Formula	Symmetry	System	Functional	Remark	Surface energy γ [J m-2]	measured
(110) TiPd$_8$ surface	No. 139	-	DFT (r2SCAN)	-	1.62	-
(001) Zn$_2$SeS surface	No. 122	-	DFT (r2SCAN)	-	0.68	-
(100) Nb$_3$Os$_2$Ir$_3$ surface	No. 86	-	DFT (r2SCAN)	-	2.91	-
(01-12) SiC surface	No. 160	-	DFT (r2SCAN)	may be polar	3.45	SiC (phase not stated): mean surface energy 2.8 J/m² (ceramic)
(0001) Ti$_2$Au$_2$BN surface	No. 164	-	DFT (r2SCAN)	-	0.86	-
(0001) Ga$_2$Al$_7$ surface	No. 166	-	DFT (r2SCAN)	-	0.57	-
(041) NbW$_2$B surface	No. 63	-	DFT (r2SCAN)	-	3.85	-
(10-11) KWO$_3$ surface	No. 194	-	DFT (r2SCAN)	-	1.02	-
Pt4Cu	I4/m	(121) surface	DFT (r2SCAN)	-	1.67	-
(001) HfZr$_2$TiSi$_6$Se$_2$ surface	No. 38	-	DFT (r2SCAN)	-	0.14	-
(01-15) V$_5$B$_{12}$ surface	No. 166	-	DFT (r2SCAN)	-	2.98	-
Sr2ThSi4O12	P4/nbm	(100) surface	DFT (r2SCAN)	-	1.13	-